DFT results

According to r2SCAN+rVV10, the reaction Si-O + H2O → Si-OH + H-O of one molecule with one Si-O bond in amorphous Zn2SiO4 (at one 1.6 Å bond picked for a low transition state, with the attacked Si bonded to 4 O, and the leaving O to 1 Si and 1 Zn at an angle of 109° to the bond) (remark: a learned potential made the glass) has a calculated zone-centre energy gap of the cell prior to the molecule's arrival of 2.72 eV, a calculated supercell band gap at Γ with the unreacted molecule nearby of 2.78 eV and a calculated supercell band gap at Γ in the product state of 2.77 eV. According to PBE0-D3(BJ) on r2SCAN+rVV10 geometries, the reaction Si-N + CH3OH → Si-OCH3 + H-N of one molecule with one Si-N bond in amorphous silicon nitride with 20 at.% incorporated H (SiN:H, simulated as Si44N62H26) (at one representative 1.76 Å Si–N bond, attacked Si coordinated by 4 N, leaving N by 1 H and 2 Si at 103° and 121° to that bond) (remark: the glass is a bond-switching model; the attacked bond doesn't fully break) has a calculated supercell bandgap at the Γ point in the transition state of 5.97 eV and a calculated supercell band gap at Γ in the product state of 5.87 eV. According to PBE0-D3(BJ) on r2SCAN+rVV10 geometries, the reaction Si-O + H2O → Si-OH + H-O of one molecule with one Si-O bond in amorphous SiO2 network (for one 1.63 Å Si–O bond chosen for its low-energy transition state, attacked Si coordinated by 4 O, leaving O by 2 Si, Si–O–Si angle 117°) (remark: a learned potential made the glass) has a calculated zone-centre energy gap of the cell prior to the molecule's arrival of 8.30 eV and a calculated supercell band gap at Γ with the unreacted molecule nearby of 7.54 eV. At the r2SCAN+rVV10 level, the reaction Si-C + HCl → Si-Cl + H-C of one molecule with one Si-C bond in organosilicate glass (SiCOH) with CH2 as a quarter of its bridges (modelled as Si32C16O48H32) (at one 1.87 Å bond picked for a low transition state, with the attacked Si bonded to 2 O and 2 C, and the leaving C to 2 H and 2 Si at angles of 109°, 110° and 111° to the bond) (remark: the glass is a bond-switching model) shows a calculated zone-centre energy gap of the cell prior to the molecule's arrival of 5.50 eV, a calculated supercell band gap at Γ with the unreacted molecule nearby of 5.59 eV, a calculated supercell bandgap at the Γ point in the transition state of 4.36 eV and a calculated supercell band gap at Γ in the product state of 5.54 eV. According to PBE0-D3(BJ) on r2SCAN+rVV10 geometries, the reaction Si-N + HF → Si-F + H-N of one molecule with one Si-N bond in amorphous SiOCN (hydrogen content 11 at.%, cell composition Si40O40N18C10H14) (one site chosen for a low-lying TS, bond length 1.73 Å, attacked Si neighbors: 2 O + 1 N + 1 C, leaving N neighbors: 3 Si, angles to the bond: 107°, 135°) (remark: the glass is a bond-switching model; the attacked bond doesn't fully break) has a calculated supercell band gap at Γ in the product state of 6.64 eV. According to PBE0-D3(BJ) on r2SCAN+rVV10 geometries, the reaction Si-N + HF → Si-F + H-N of one molecule with one Si-N bond in hydrogenated amorphous silicon carbon nitride (SiCN:H) with 21 at.% H (model composition Si46N32C26H28) (one representative scissile bond of 1.73 Å making angles of 121° and 122° at N, first shells: 2 N and 2 C around the attacked Si, 3 Si around the leaving N) (remark: the glass is a bond-switching model; this glass's gap and easiest reactions may be those of defects; the highest of 2 saddles; the attacked bond doesn't fully break) has a calculated supercell bandgap at the Γ point in the transition state of 4.57 eV. At the r2SCAN+rVV10 level, the reaction Si-O + H2 → Si-H + H-O of one molecule with one Si-O bond in silicon oxycarbide (amorphous, 9 at% C, 0 at% H, model formula Si42C10O64) (one bond chosen for a low TS, 1.7 Å long, coordination 3 O + 1 C at the attacked Si and 2 Si at the leaving O, angle at that O 125°) (remark: the glass is a bond-switching model) shows a calculated zone-centre energy gap of the cell prior to the molecule's arrival of 5.45 eV, a calculated supercell band gap at Γ with the unreacted molecule nearby of 5.48 eV, a calculated supercell bandgap at the Γ point in the transition state of 5.65 eV and a calculated supercell band gap at Γ in the product state of 5.71 eV. According to r2SCAN+rVV10, the reaction Si-CH3 + HCl → Si-Cl + CH4 of one molecule with one Si-CH3 bond in hydrogenated amorphous silicon carbonitride (SiCN:H) with 39% H (modelled as Si36N22C28H54) (at one 1.87 Å bond picked for a low transition state, with the attacked Si bonded to 1 N and 3 C, and the leaving C to 3 H and 1 Si at angles of 111°, 111° and 112° to the bond) (remark: the glass is a bond-switching model; the highest of 2 saddles; a higher saddle may lie on the way) has a calculated supercell bandgap at the Γ point in the transition state of 3.80 eV. At the PBE0-D3(BJ) on r2SCAN+rVV10 geometries level, the reaction Ta-O + HF → Ta-F + H-O of one molecule with one Ta-O bond in amorphous Ta2O5 (at one 2.07 Å bond picked as typical, with the attacked Ta bonded to 6 O, and the leaving O to 3 Ta at angles of 106° and 106° to the bond) (remark: a learned potential made the glass) shows a calculated zone-centre energy gap of the cell prior to the molecule's arrival of 5.48 eV and a calculated supercell band gap at Γ with the unreacted molecule nearby of 5.47 eV. According to PBE0-D3(BJ) on r2SCAN+rVV10 geometries, the reaction Si-N + HF → Si-F + H-N of one molecule with one Si-N bond in amorphous SiBCN (hydrogen content 8 at.%, cell composition Si28B24N54C8H10) (at one 1.83 Å bond picked for a low product, with the attacked Si bonded to 3 N and 1 C, and the leaving N to 1 B and 2 Si at angles of 97° and 127° to the bond) (remark: the glass is a bond-switching model; this glass's gap and easiest reactions may be those of defects) has a calculated zone-centre energy gap of the cell prior to the molecule's arrival of 4.09 eV, a calculated supercell band gap at Γ with the unreacted molecule nearby of 4.10 eV, a calculated supercell bandgap at the Γ point in the transition state of 4.09 eV and a calculated supercell band gap at Γ in the product state of 4.01 eV. According to r2SCAN+rVV10, the reaction Al-O + NH3 → Al-NH2 + H-O of one molecule with one Al-O bond in amorphous HfAl2O5 (at one 1.79 Å bond picked as typical, with the attacked Al bonded to 4 O, and the leaving O to 1 Al and 2 Hf at angles of 120° and 128° to the bond) (remark: a learned potential made the glass) has a calculated zone-centre energy gap of the cell prior to the molecule's arrival of 4.47 eV and a calculated supercell band gap at Γ with the unreacted molecule nearby of 4.43 eV. According to PBE0-D3(BJ) on r2SCAN+rVV10 geometries, the reaction P-O + H2O → P-OH + H-O of one molecule with one P-O bond in phosphorus-doped oxide (PSG) with 1 P per 8 Si (Si32P4O74 cell) (P–O scission at a site chosen as representative, 1.57 Å bond, target P bound to 4 O, leaving-group O shared by 1 P and 1 Si with a bridging angle of 132°) (remark: the glass is a bond-switching model; the highest of 2 saddles; the H passes by way of another atom; a higher saddle may lie on the way) has a calculated supercell bandgap at the Γ point in the transition state of 7.09 eV. At the r2SCAN+rVV10 level, the reaction Si-F + NH3 → Si-NH2 + HF of one molecule with one Si-F bond in amorphous fluorinated silicon oxide (SiOF) with 7 at.% fluorine (simulation cell Si36F8O68) (at one 1.58 Å bond picked for a low transition state, with the attacked Si bonded to F at 1.58, O at 1.60, O at 1.61 and O at 1.62 Å, and the leaving F to Si at 1.58 Å, the 1st of 2 such) (remark: the glass is a bond-switching model; the highest of 2 saddles) shows a calculated supercell bandgap at the Γ point in the transition state of 5.89 eV. According to r2SCAN+rVV10, the reaction Si-O + HCl → Si-Cl + H-O of one molecule with one Si-O bond in amorphous Si2N2O network (one bond chosen for a low TS, 1.63 Å long, coordination 3 O + 1 N at the attacked Si and 2 Si at the leaving O, angle at that O 122°) (remark: a learned potential made the glass; the attacked bond doesn't fully break) has a calculated supercell bandgap at the Γ point in the transition state of 4.11 eV and a calculated supercell band gap at Γ in the product state of 4.12 eV. At the PBE0-D3(BJ) on r2SCAN+rVV10 geometries level, the reaction Si-C + H2O → Si-OH + H-C of one molecule with one Si-C bond in Si40C44H60 model of a-SiC:H at 42 at% H (at one 1.91 Å bond picked for a low product, with the attacked Si bonded to 1 H and 3 C, and the leaving C to 1 H and 3 Si at angles of 101°, 103° and 131° to the bond) (remark: the glass is a bond-switching model) shows a calculated zone-centre energy gap of the cell prior to the molecule's arrival of 4.47 eV, a calculated supercell band gap at Γ with the unreacted molecule nearby of 4.48 eV, a calculated supercell bandgap at the Γ point in the transition state of 4.42 eV and a calculated supercell band gap at Γ in the product state of 4.47 eV. At the PBE0-D3(BJ) on r2SCAN+rVV10 geometries level, the reaction Si-O + HF → Si-F + H-O of one molecule with one Si-O bond in glassy SiO_x at x = 1.75 (Si40O70 structural model) (one representative site, d(Si–O) = 1.62 Å, ∠Si–O–Si = 135°, attacked Si bound to 4 O, leaving O to 2 Si) (remark: the glass is a bond-switching model; the attacked bond doesn't fully break; a higher saddle may lie on the way) shows a calculated supercell bandgap at the Γ point in the transition state of 6.75 eV.